substrate-free HfO$_{2}$ film with a thickness of 6 cation layers, cut parallel to the (001) plane of the polar Pca21 crystal, polar c axis, 2 NH$_{3}$ adsorbed on each surface per 26 Å² cell, surfaces labeled by the as-cut polarization | r2SCAN+rVV10 (remark: not checked against measurements; the film left that phase as it relaxed, and what it became depends on the search) | average bond length in cation layer 1 from the positive polar surface 2.134 Å | average bond length in cation layer 2 from the positive polar surface 2.108 Å | average bond length in cation layer 3 from the positive polar surface 2.111 Å | average bond length in cation layer 4 from the positive polar surface 2.111 Å | average bond length in cation layer 5 from the positive polar surface 2.108 Å | average bond length in cation layer 6 from the positive polar surface 2.134 Å
freestanding ZrO$_{2}$ membrane with (111) faces and 8 cation layers, derived from the monoclinic P21/c polymorph, O → 2 F substitution, 4 per 49 Å² on each side | r2SCAN+rVV10 (remark: not checked against measurements) | mean nearest-neighbor cation–anion distance in cation layer 1 from the surface (two-face average) 2.099 Å | mean nearest-neighbor cation–anion distance in cation layer 2 from the surface (two-face average) 2.144 Å | mean nearest-neighbor cation–anion distance in cation layer 3 from the surface (two-face average) 2.143 Å | mean nearest-neighbor cation–anion distance in cation layer 4 from the surface (two-face average) 2.144 Å